Calculated properties

compound; space group; system; theory; remark; work function [eV]; experimental value
CuGaI4; C2/m; sheet, 1 layer; PBEsol+D3; -; 5.0; -
AgCuAl3 (11-20) surface; No. 156; d_slab = 6.3 Å; LDA; -; 4.7; -
ordered Ta0.5Nb0.5N (100) surface; No. 44; d_slab = 8.9 Å; WC; -; 3.9; -
Fe3NiB2; Fmm2; (110) surface, 5.4 Å film; LDA; -; 4.6; -
fcc tin (111) surface; -; d_slab = 16.4 Å; PBEsol; -; 4.1; Sn (I41/amd): work function = 4.4 eV (W0 in W = W0 + alpha T, extrapolated to 0 K, thermionic emission)
MoTe2 (molybdenum ditelluride); -; Te-site Sb in a sheet, 7.14% Sb doping; PBEsol; doubtful; 5.0; -
CoCuSi4 (11-20) surface; No. 166; d_slab = 5.8 Å; PBE; -; 4.9; -
MnSn2 (manganese distannide); No. 140; (101) face, d_slab = 8.2 Å; LDA; -; 4.5; -
TaMo3Se8; No. 8; 2D sheet, 1L nanosheet; LDA; -; 5.6; -
NiFe (11-20) surface; No. 166; d_slab = 3.7 Å; PBEsol; -; 4.4; -
YAl2Si2; P-3m1; (11-20) surface, 4.2 Å film; r²SCAN+SOC; -; 4.0; -
Ru2PtNi (010) surface; No. 12; d_slab = 5.4 Å; r²SCAN+rVV10; -; 4.9; -
Co2NiSi6 (100) surface; No. 139; d_slab = 3.8 Å; PBEsol; -; 4.9; -
HfTe2 (hafnium ditelluride); No. 186; 2D sheet, 3 ML; LDA; doubtful; 5.0; -
PtSn2; -; (111) film, about 11 Å thick, with Ag for the outermost Sn; PBEsol; -; 4.4; -
YSn3; Pm-3m; (111) surface, 8.0 Å film; LDA; -; 4.2; -